First-principles data

formula & symmetry & case & functional & remark & defect formation energy [eV] \\
\hline
MgIn8Bi6 & R-3 & neutral In vacancy (11-fold site), 30-atom cell, from the pure elements & BEEF-vdW & doubtful: it includes the strain energy of another functional's geometry & 0.0 \\
cubic PtTa$_{3}$ & Pm$\bar{3}$n & neutral vacancy on the Ta sublattice (V$_{Ta}$), 32-atom simulation cell, Ta-rich chemical potentials & DFT-HSE06 & doubtful: it includes the strain energy of another functional's geometry & 2.4 \\
rhombohedral Nb$_{5}$Zr$_{2}$C$_{3}$ & R$\bar{3}$m & neutral vacancy on the Zr sublattice (V$_{Zr}$), 40-atom supercell, referenced to the pure elements & DFT-r2SCAN & - & 2.7 \\
HfFe2Ge & Fm-3m & neutral Ge vacancy, 32-atom cell, from the pure elements & PET-OMat-S (machine-learned potential) & - & 4.4 \\
triclinic Ga$_{5}$In$_{3}$As$_{8}$ & P1 & neutral vacancy on the In sublattice (V$_{In}$) (site 3 of 3), 32-atom supercell, referenced to the pure elements & r2SCAN+SOC & doubtful: it includes the strain energy of another functional's geometry & 3.6 \\
rhombohedral Cu$_{3}$Pt$_{5}$ & R$\bar{3}$m & neutral vacancy on the Pt sublattice (V$_{Pt}$) (site 2 of 3), 32-atom simulation cell, Cu-rich chemical potentials & rMS-RPBEl & doubtful: it includes the strain energy of another functional's geometry & 1.4 \\
Hf2MoGa5 & I4/mmm & neutral Ga vacancy (next to 8 Ga and 4 Hf), 32-atom cell, from the pure elements & DFT-PBEsol & - & 0.6 \\
hexagonal InAg$_{2}$Au$_{3}$ & P$\bar{6}$m2 & neutral In-on-Ag antisite (In$_{Ag}$), 24-atom supercell, referenced to the pure elements & DFT-PBEsol & doubtful & -0.1 \\
Li2BiSbTe4 & P2/m & neutral Sb-on-Te antisite (next to 2 Bi, 3 Li and 1 Sb), 32-atom cell, from the pure elements & DFT-HSE06 & doubtful: it includes the strain energy of another functional's geometry & 1.3 \\
Ti2Nb8Ge3Si3 & P1 & neutral Ge-on-Nb antisite (site 2 of 4), 32-atom cell, from the pure elements & DFT-PBEsol & - & 1.8 \\
triclinic ZnLiBO$_{3}$ & P$\bar{1}$ & neutral vacancy on the O sublattice (V$_{O}$) (site 5 of 6), 48-atom supercell, referenced to the pure elements & r2SCAN-L & doubtful: it includes the strain energy of another functional's geometry & 5.3 \\
tetragonal Pt$_{14}$RhW & P4/mmm & neutral vacancy on the Pt sublattice (V$_{Pt}$) (site 4 of 5), 32-atom supercell, referenced to the pure elements & DFT-HSE06 & doubtful: it includes the strain energy of another functional's geometry & 1.1 \\
trigonal Pt$_{4}$HfSe$_{10}$ & P$\bar{3}$m1 & neutral Pt self-interstitial (Pt$_{i}$), 45-atom supercell, referenced to the pure elements & optB88-vdW & doubtful: it includes the strain energy of another functional's geometry & 1.5 \\
tetragonal AlGaCu$_{2}$Co$_{2}$Ti$_{2}$ & P$\bar{4}$m2 & neutral vacancy on the Ti sublattice (V$_{Ti}$) (site 1 of 2), 32-atom supercell, referenced to the pure elements & DFT-r2SCAN & - & 1.5 \\
triclinic MnBa$_{2}$As$_{2}$O$_{8}$ & P$\bar{1}$ & neutral vacancy on the O sublattice (V$_{O}$) (site 2 of 4), 26-atom supercell, referenced to the pure elements & DFT-r2SCAN & - & 2.5 \\
tetragonal Al$_{3}$In$_{2}$Sb$_{5}$ & I$\bar{4}$m2 & neutral Al-on-Sb antisite (Al$_{Sb}$) (site 1 of 3), 30-atom supercell, referenced to the pure elements & MACE-MPA-0 (machine-learned potential) & - & 1.7 \\